{"compound": "Tl2CdSiSe4", "space_group": "I-42m", "method": "r2SCAN+rVV10", "density [g cm⁻³]": 6.74, "energy above the convex hull of competing phases [meV per atom]": -9, "E_coh per atom [eV per atom]": 3.31}
{"compound": "CuLiRb2Cl6", "space_group": "#225", "method": "r2SCAN+rVV10", "density [g cm⁻³]": 3.23, "E_coh per atom [eV per atom]": 3.15}
{"compound": "CoFe3B2", "space_group": "#65", "method": "r2SCAN", "density [g cm⁻³]": 7.64, "E_coh per atom [eV per atom]": 5.41, "density of states at the Fermi energy [per eV per atom]": 0.547}
{"compound": "K3Sb2(NO3)2F7", "space_group": "C2/m", "method": "r2SCAN", "density [g cm⁻³]": 3.42, "E_coh per atom [eV per atom]": 3.88}
{"compound": "Ra2P2PoS5", "space_group": "#2", "method": "r2SCAN+D4", "density [g cm⁻³]": 5.03}
{"compound": "Ag3Ti2Hf2", "space_group": "#139", "system": "non-spin-polarized", "method": "r2SCAN", "density [g cm⁻³]": 10.00, "E_coh per atom [eV per atom]": 4.44, "density of states at the Fermi energy [per eV per atom]": 0.52}
{"compound": "MgZrF6", "space_group": "Imm2", "method": "r2SCAN", "density [g cm⁻³]": 2.74, "energy above the convex hull of competing phases [meV per atom]": 42, "E_coh per atom [eV per atom]": 5.51}
{"compound": "In9Sc", "space_group": "#12", "method": "r2SCAN", "density [g cm⁻³]": 7.15, "E_coh per atom [eV per atom]": 2.71, "density of states at the Fermi energy [per eV per atom]": 0.43}
{"compound": "Th3ErAs4", "space_group": "#221", "method": "r2SCAN", "density [g cm⁻³]": 9.12, "energy above the convex hull of competing phases [meV per atom]": 16, "density of states at the Fermi energy [per eV per atom]": 0.45}
{"compound": "CsYNiF6", "space_group": "F-43m", "method": "r2SCAN+U", "density [g cm⁻³]": 4.30, "energy above the convex hull of competing phases [meV per atom]": 100}
{"compound": "CuMn4O8", "space_group": "Cm", "method": "r2SCAN", "density [g cm⁻³]": 5.13, "E_coh per atom [eV per atom]": 4.88}
{"compound": "InScF6", "space_group": "#74", "method": "r2SCAN", "density [g cm⁻³]": 2.73, "energy above the convex hull of competing phases [meV per atom]": 24, "E_coh per atom [eV per atom]": 4.97}
{"compound": "Cs2BaI4", "space_group": "I-42d", "method": "r2SCAN", "density [g cm⁻³]": 4.44, "energy above the convex hull of competing phases [meV per atom]": 16, "E_coh per atom [eV per atom]": 3.11, "lab value": "Cs2BaI4 (phase not stated): density 4.5 g/cm³ (Eu-doped)"}
{"compound": "TaBa2O3N", "space_group": "#67", "method": "r2SCAN", "density [g cm⁻³]": 7.53, "energy above the convex hull of competing phases [meV per atom]": -61, "E_coh per atom [eV per atom]": 6.37}
{"compound": "AlF3", "space_group": "Pm-3m", "system": "no spin", "method": "PBE", "density [g cm⁻³]": 2.89, "E_coh per atom [eV per atom]": 5.25, "lab value": "AlF3 (R-3c): cohesive energy 2067.5 kJ/mol (298 K, enthalpy of atomisation at 298.15 K); AlF3 (trigonal, R-3c): density 3.1 g/cm³"}
{"compound": "TaAs", "space_group": "I41md", "method": "r2SCAN", "density [g cm⁻³]": 12.25, "energy above the convex hull of competing phases [meV per atom]": -54, "E_coh per atom [eV per atom]": 6.05, "density of states at the Fermi energy [per eV per atom]": 0.05}